DFT results

## NaLaTa2O7 [I-4m2], (001) surface
r2SCAN results
ionization energy: 4.50 eV

## SrRh2Ga5 [Immm, no. 71]
r2SCAN results
phonon-limited resistivity at 300 K along the best direction in r2SCAN, with any correction for spin-orbit coupling: 35.93 μΩ cm